DFT results

4H-carborundum, magnesium-titanium pair (MgSi–TiSi), 4H polytype, charge -1, spin 1/2, on the quasi-cubic site of Si and the quasi-cubic site of Si, about C1 symmetry, nucleus: C with 3 Si at 1.81 to 1.82 Å and 1 Mg at 2.07 Å, 3.47 Å from the atom with the most spin; r²SCAN on HSE06 geometries; net spin on the atom (in its Voronoi cell) 0.039 electrons
orthorhombic HfO2 (hafnium(IV) oxide) [Pca21, #29], scandium-vacancy pair (ScHf–VO), charge +2, spin 1/2, on the O site with 3 Hf at a mean 2.10 Å, about C1 symmetry, nucleus: Hf with 7 O at 2.09 to 2.20 Å, 2.15 Å from the atom with the most spin; r²SCAN on HSE06 geometries (remark: the electron may be partly the host's own); net spin on the atom (in its Voronoi cell) -0.012 electrons
c-elemental silicon, tin-copper pair (Sn_Si–Cu_i), charge 0, spin 1/2, about C2v symmetry, nucleus: Sn with 4 Si at 2.53 to 2.59 Å and 1 Cu at 2.77 Å, part of the defect, 2.77 Å from the atom with the most spin; r²SCAN on HSE06 geometries (remark: probably depends on the cell's size); net spin on the atom (in its Voronoi cell) 0.007 electrons
zinc-blende GaAs [F-43m], N on As's site next to Sn on Ga's site, charge 0, spin 1/2, about C3v symmetry, nucleus: Ga with 4 As at 2.46 Å, 10.39 Å from the atom with the most spin, mean of 3 alike; HSE06; net spin on the atom (in its Voronoi cell) 0.006 electrons; net s spin on the atom (in its PAW sphere) 0.002 electrons; net p spin on the atom (in its PAW sphere) 0.003 electrons
zinc-blende gallium monophosphide, phosphorus-site tin (SnP), charge 0, spin 1/2, about C1 symmetry, nucleus: Ga with 3 P at 2.35 to 2.36 Å and 1 Sn at 2.52 Å, 2.52 Å from the atom with the most spin; DD-PBE0 on HSE06 geometries; net spin on the atom (in its Voronoi cell) 0.004 electrons
α-aluminum(III) oxide [R-3c, #167], germanium-germanium pair (GeAl–GeAl), charge +1, spin 1/2, about C3 symmetry, nucleus: Al with 6 O at 1.83 to 2.00 Å, 3.4 Å from the atom with the most spin, mean of 3 alike; r²SCAN on HSE06 geometries (remark: this charge is never the stable one); net spin on the atom (in its Voronoi cell) 0.002 electrons
diamond-cubic germanium [Fd-3m, #227], zinc interstitial (Zn_i), at the measured lattice, charge +1, spin 1/2, about Td symmetry, nucleus: Ge with 4 Ge at 2.44 to 2.45 Å, 8.5 Å from the atom with the most spin, mean of 12 alike; PBEsol on HSE06 geometries (remark: probably depends on the cell's size); net spin on the atom (in its Voronoi cell) 0.004 electrons
zinc-blende SiGe [F-43m, #216], silicon-site manganese (MnSi), an ordered alloy, charge -2, spin 5/2, about Td symmetry, nucleus: Si with 4 Ge at 2.39 to 2.40 Å, 7.88 Å from the atom with the most spin, mean of 12 alike; HSE06; net spin on the atom (in its Voronoi cell) 0.003 electrons; net p spin on the atom (in its PAW sphere) 0.001 electrons
wurtzite aluminium nitride [P63mc, #186], silicon-titanium pair (SiAl–TiAl), charge +1, spin 1/2, about C1 symmetry, nucleus: Ti with 4 N at 1.95 to 2.06 Å, part of the defect and with the most spin; PBEsol on HSE06 geometries; net spin on the atom (in its Voronoi cell) 0.793 electrons
zircon-type hafnium(IV) silicate, fluorine-phosphorus pair (FO–PSi), charge +1, spin 1/2, about Cs symmetry, nucleus: Hf with 7 O at 2.09 to 2.26 Å and 1 F at 2.22 Å, 3.52 Å from the atom with the most spin; HSE06 (remark: this charge is never the stable one); net spin on the atom (in its Voronoi cell) 0.011 electrons; net p spin on the atom (in its PAW sphere) 0.001 electrons; net d spin on the atom (in its PAW sphere) 0.010 electrons
rutile tin(IV) oxide [P42/mnm, #136], tantalum-zinc pair (TaSn–ZnSn), charge +1, spin 1, about C1 symmetry, nucleus: Sn with 6 O at 2.02 to 2.19 Å, 4.93 Å from the atom with the most spin; r²SCAN on HSE06 geometries; net spin on the atom (in its Voronoi cell) -0.007 electrons
beta-trisilicon tetranitride, hafnium-vacancy pair (HfSi–VN), charge -2, spin 1/2, on the N site with 3 Si at a mean 1.74 Å, about Cs symmetry, nucleus: Si with 3 N at 1.80 to 1.82 Å, 2.62 Å from the atom with the most spin, mean of 2 alike; HSE06; net spin on the atom (in its Voronoi cell) 0.099 electrons; net s spin on the atom (in its PAW sphere) -0.006 electrons; net p spin on the atom (in its PAW sphere) 0.007 electrons; net d spin on the atom (in its PAW sphere) 0.011 electrons
C [Fd-3m], Sn on C's site next to a vacancy of C, charge +1, spin 1/2, about C2h symmetry, nucleus: C with 3 C at 1.51 Å and 1 Sn at 2.09 Å, with the most spin, mean of 2 alike; r²SCAN on HSE06 geometries; net spin on the atom (in its Voronoi cell) 0.225 electrons
bixbyite diindium trioxide, indium-site cobalt (CoIn), charge -1, spin 3/2, on the In site with 6 O at a mean 2.19 Å, about C2 symmetry, nucleus: In with 6 O at 2.15 to 2.24 Å, 3.32 Å from the atom with the most spin, mean of 2 alike; HSE06; net spin on the atom (in its Voronoi cell) -0.001 electrons; net s spin on the atom (in its PAW sphere) -0.001 electrons
alpha-quartz silicon(IV) oxide [P3221, #154], magnesium-magnesium pair (MgSi–MgSi), charge -1, spin 1/2, about C1 symmetry, nucleus: Si with 4 O at 1.60 to 1.61 Å, 6.6 Å from the atom with the most spin; DD-PBE0 on HSE06 geometries; net spin on the atom (in its Voronoi cell) 0.000 electrons
A-type lanthanum sesquioxide, lanthanum-site copper (CuLa), charge +2, spin 1, about C1 symmetry, nucleus: La with 7 O at 2.34 to 2.81 Å, 2.72 Å from the atom with the most spin, mean of 2 alike; HSE06 (remark: a lower, rearranged state exists); net spin on the atom (in its Voronoi cell) -0.005 electrons; net p spin on the atom (in its PAW sphere) -0.001 electrons; net d spin on the atom (in its PAW sphere) -0.002 electrons; net f spin on the atom (in its PAW sphere) -0.001 electrons